DFT results

Within r2SCAN meta-GGA, ScInO in R-3m is found to have an interband ε2 (3 eV) of 9.4 and an interband ε2 (5 eV) of 4.5.
NbRuRhGa in I-4m2 was studied in r2SCAN meta-GGA, where its interband ε2 (3 eV) equals 33 and its interband ε2 (5 eV) equals 12.
Within r2SCAN meta-GGA, tetragonal MgRu4Si3 in P4/mmm is found to have an interband ε2 (3 eV) of 17 and an interband ε2 (5 eV) of 7.8.
cubic ZrPtCuIn in F-43m was studied in r2SCAN meta-GGA, where its interband ε2 (0.5 eV) equals 0.09, its interband ε2 (0.75 eV) equals 1.7, its interband ε2 (1 eV) equals 19, its interband ε2 (1.25 eV) equals 41, its interband ε2 (1.5 eV) equals 32 and its interband ε2 (2 eV) equals 15.
tetragonal Pt9CuSn2 in P4/mmm was studied in r2SCAN meta-GGA, where its interband ε2 (3 eV) equals 18 and its interband ε2 (5 eV) equals 6.5.
Within r2SCAN meta-GGA, tetragonal Sr2YAu2 in P4/mbm is found to have an interband ε2 (0.5 eV) of 51, an interband ε2 (0.75 eV) of 44, an interband ε2 (1 eV) of 39, an interband ε2 (1.25 eV) of 30, an interband ε2 (1.5 eV) of 25 and an interband ε2 (2 eV) of 11.
tetragonal Ag2InSn in P4/mmm was studied in r2SCAN meta-GGA, where its interband ε2 (3 eV) equals 11 and its interband ε2 (5 eV) equals 3.3.
Within r2SCAN meta-GGA, monoclinic BaPdIn in C2/m is found to have an interband ε2 (3 eV) of 6.3 and an interband ε2 (5 eV) of 3.6.
Within r2SCAN meta-GGA, rhombohedral SrRuGa2 in R-3m is found to have an interband ε2 (0.5 eV) of 30, an interband ε2 (0.75 eV) of 36, an interband ε2 (1 eV) of 32, an interband ε2 (1.25 eV) of 29, an interband ε2 (1.5 eV) of 27 and an interband ε2 (2 eV) of 12.
Within r2SCAN meta-GGA, cubic MgZrNi4 in F-43m is found to have an interband ε2 (3 eV) of 16 and an interband ε2 (5 eV) of 9.1.
tetragonal MgTiZn2 in P4/mmm was studied in r2SCAN meta-GGA, where its interband ε2 (3 eV) equals 22 and its interband ε2 (5 eV) equals 5.3.
Within r2SCAN meta-GGA, monoclinic Ti2CuSi2 in C2/m is found to have an interband ε2 (0.5 eV) of 37, an interband ε2 (0.75 eV) of 30, an interband ε2 (1 eV) of 36, an interband ε2 (1.25 eV) of 29, an interband ε2 (1.5 eV) of 22 and an interband ε2 (2 eV) of 18.
orthorhombic La2Mg4PdPt in Amm2 was studied in r2SCAN meta-GGA, where its interband ε2 (3 eV) equals 8.3 and its interband ε2 (5 eV) equals 5.8.
cubic SrYAgSn in F-43m was studied in r2SCAN meta-GGA, where its interband ε2 (0.5 eV) equals 26, its interband ε2 (0.75 eV) equals 16, its interband ε2 (1 eV) equals 15, its interband ε2 (1.25 eV) equals 18, its interband ε2 (1.5 eV) equals 23 and its interband ε2 (2 eV) equals 17.
Y3IrAg2 in Cmmm was studied in r2SCAN meta-GGA, where its interband ε2 (0.5 eV) equals 75, its interband ε2 (0.75 eV) equals 30, its interband ε2 (1 eV) equals 17, its interband ε2 (1.25 eV) equals 13, its interband ε2 (1.5 eV) equals 9.7 and its interband ε2 (2 eV) equals 9.5.
hexagonal Sc3RuGa3Si2 in P-62m was studied in r2SCAN meta-GGA, where its interband ε2 (3 eV) equals 20 and its interband ε2 (5 eV) equals 11.
Within r2SCAN meta-GGA, K2Ag2Au in Immm is found to have an interband ε2 (3 eV) of 2.9 and an interband ε2 (5 eV) of 2.8.
tetragonal Y2ZrPt9 in P4/mmm was studied in r2SCAN meta-GGA, where its interband ε2 (3 eV) equals 23 and its interband ε2 (5 eV) equals 11.
Mg3Rh2Pt in P4/mmm was studied in r2SCAN meta-GGA, where its interband ε2 (3 eV) equals 7.8 and its interband ε2 (5 eV) equals 5.1.
Within r2SCAN meta-GGA, tetragonal BaZn2Si2 in I4/mmm is found to have an interband ε2 (3 eV) of 21 and an interband ε2 (5 eV) of 6.5.
hexagonal Sc4C2BiSb in P-6m2 was studied in r2SCAN meta-GGA, where its interband ε2 (0.5 eV) equals 28, its interband ε2 (0.75 eV) equals 46, its interband ε2 (1 eV) equals 22, its interband ε2 (1.25 eV) equals 27, its interband ε2 (1.5 eV) equals 12 and its interband ε2 (2 eV) equals 14.
orthorhombic AgZn4 in Immm was studied in r2SCAN meta-GGA, where its interband ε2 (3 eV) equals 8.9 and its interband ε2 (5 eV) equals 2.3.
Within r2SCAN meta-GGA, monoclinic Ag2Ga3 in C2/c is found to have an interband ε2 (0.5 eV) of 109, an interband ε2 (0.75 eV) of 84, an interband ε2 (1 eV) of 59, an interband ε2 (1.25 eV) of 53, an interband ε2 (1.5 eV) of 44 and an interband ε2 (2 eV) of 25.
Within r2SCAN meta-GGA, trigonal CoNi2Sb6 in P-31m is found to have an interband ε2 (3 eV) of 21 and an interband ε2 (5 eV) of 6.0.
orthorhombic ScHfNi2Ga4 in Amm2 was studied in r2SCAN meta-GGA, where its interband ε2 (3 eV) equals 14 and its interband ε2 (5 eV) equals 13.
rhombohedral YMg2Ag2Sn2 in R-3m was studied in r2SCAN meta-GGA, where its interband ε2 (0.5 eV) equals 7.6, its interband ε2 (0.75 eV) equals 6.4, its interband ε2 (1 eV) equals 10, its interband ε2 (1.25 eV) equals 15, its interband ε2 (1.5 eV) equals 21 and its interband ε2 (2 eV) equals 23.
Within r2SCAN meta-GGA, tetragonal Cu5ZnAl2 in I4/mmm is found to have an interband ε2 (0.5 eV) of 30, an interband ε2 (0.75 eV) of 25, an interband ε2 (1 eV) of 20, an interband ε2 (1.25 eV) of 10, an interband ε2 (1.5 eV) of 7.3 and an interband ε2 (2 eV) of 6.5.
Within r2SCAN meta-GGA, hexagonal ZrRuSi in P-62m is found to have an interband ε2 (0.5 eV) of 17, an interband ε2 (0.75 eV) of 22, an interband ε2 (1 eV) of 21, an interband ε2 (1.25 eV) of 23, an interband ε2 (1.5 eV) of 18 and an interband ε2 (2 eV) of 27.
Within r2SCAN meta-GGA, cubic V6PdAs in Pm-3 is found to have an interband ε2 (0.5 eV) of 83, an interband ε2 (0.75 eV) of 66, an interband ε2 (1 eV) of 62, an interband ε2 (1.25 eV) of 60, an interband ε2 (1.5 eV) of 60 and an interband ε2 (2 eV) of 31.
tetragonal Mg5AgGa4 in P4/mmm was studied in r2SCAN meta-GGA, where its interband ε2 (0.5 eV) equals 125, its interband ε2 (0.75 eV) equals 71, its interband ε2 (1 eV) equals 27, its interband ε2 (1.25 eV) equals 13, its interband ε2 (1.5 eV) equals 8.7 and its interband ε2 (2 eV) equals 7.7.
Within r2SCAN meta-GGA, tetragonal CaAuIn5 in P4/mmm is found to have an interband ε2 (0.5 eV) of 93, an interband ε2 (0.75 eV) of 54, an interband ε2 (1 eV) of 38, an interband ε2 (1.25 eV) of 38, an interband ε2 (1.5 eV) of 36 and an interband ε2 (2 eV) of 21.
Pd8PtTe2 in C2/m was studied in r2SCAN meta-GGA, where its interband ε2 (0.5 eV) equals 102, its interband ε2 (0.75 eV) equals 80, its interband ε2 (1 eV) equals 54, its interband ε2 (1.25 eV) equals 39, its interband ε2 (1.5 eV) equals 31 and its interband ε2 (2 eV) equals 20.